SnSrRb2S4 (I-42m, No. 121)
functional: GW (G₀W₀@LDA)
calculated smallest direct gap: 3.840 eV

Al2SrC2 (P-3m1, No. 164)
functional: DFT (PBEsol)
elastic constant C13: 48.60 GPa
elastic constant C33: 256.9 GPa
elastic constant C44: 100.9 GPa
Poisson's ratio (Hill average): 0.164
longitudinal speed of sound in a polycrystal: 8.143 km/s
transverse speed of sound in a polycrystal: 5.163 km/s

CuNiSn4 (R-3m)
functional: HISS
remark: without LO-TO splitting
highest zone-center phonon: 165 cm-1

Hg4At3Br5 (Cm)
functional: r2SCAN+D4
calculated band gap: 1.7 eV

SrB2PtO6 (R-3, No. 148), at a pressure of 8 GPa
functional: DFT (r2SCAN)
volume: 11 Å³/atom

AlZnMg4 (I422, No. 97)
functional: DFT (PBEsol)
remark: without LO-TO splitting
highest zone-center phonon: 322 cm-1

Al2BP3 (Imm2, No. 44), +1.5% isotropic strain within the (001) plane
functional: DFT-LDA
volume: 17 Å³/atom

InSrNaF6 (P312, No. 149), at a pressure of 7.5 GPa
functional: DFT (r2SCAN)
change in volume: -11.11 %